DFT results

- PtNi4 (space group I4/m), neutral nickel vacancy, 30-atom cell, Ni-rich growth conditions: SOGGA11 (remark: doubtful: it includes the strain energy of another functional's geometry) E_f 0.9 eV
- SrZnGa3 (space group Fmm2): r²SCAN atomic volume 20 Å³ per atom
- Nb5IrRh4 (space group P4/mmm), (110) surface, 6.0 Å film: r2SCAN+D3(BJ)-ATM work function 4.4 eV
- simple cubic polonium(110) surface, t_film = 11.7 Å: HSE12s (remark: doubtful: it includes the strain energy of another functional's geometry) surface energy γ 0.3 J/m2
- In3AlP2Sb2 (space group Amm2), neutral P-on-Sb antisite (next to 2 Al and 2 In), 32-atom cell: HSE calculated largest Eg near the Fermi energy 0.632 eV, calculated electronic gap between occupied and empty levels 0.632 eV
- Ru2CuO6(100) surface (space group P4_2/mnm), t_film = 4.5 Å: HSE calculated electronic band gap 0.0 eV
- TiSi3C4(010) surface (space group Cm), t_film = 4.7 Å: HSE surface energy γ 2.5 J/m2
- LaAu2Zn2 (space group I4/mmm): GGA-PBEsol atomic volume 20 Å³ per atom
- CoAg3Cu2(100) surface (space group C2/m), t_film = 8.2 Å: GGA-PBEsol work function 4.5 eV
- Ga2PAs (space group Pca21), (100) surface, 10.2 Å film: HSE calculated lowest direct bandgap 1.534 eV; vs lab value: GaP0.5As0.5 (alloy, F-43m): smallest direct gap 2.04 eV (polycrystal, 1e+17 carriers per cm³, 300 K, electroreflectance)
- Ba2SrIn2As3P (space group Cm): MACE-MPA-0+D3(BJ) (machine-learned potential) transverse elastic wave velocity in the polycrystal 2.004 km/s, Debye temperature from elastic wave velocities 216.2 K
- ordered In0.125Ga0.625Al0.25N (space group P-42m), neutral indium interstitial, cell size N_atoms = 32: r²SCAN (remark: doubtful: a label or description may not fit the structure that was computed) largest displacement of a host atom 1.827 angstrom
- La2Ni3AuAs4 (space group P-4m2), neutral interstitial hydrogen, 30-atom simulation cell, with respect to the elemental phases: MS1 (remark: doubtful: it includes the strain energy of another functional's geometry) E_f 0.2 eV
- Ti3Pt2PdZn2Al (space group Amm2): r2SCAN+SOC calculated electronic band gap 0.0 eV
- TiMo2Al2 (space group P4/mbm): GGA-PBEsol atomic volume 15 Å³ per atom
- CaPtGa5 (space group P4/mmm): optB86b-vdW N(E) within ~0.4 eV of EF 0.306 states/eV per atom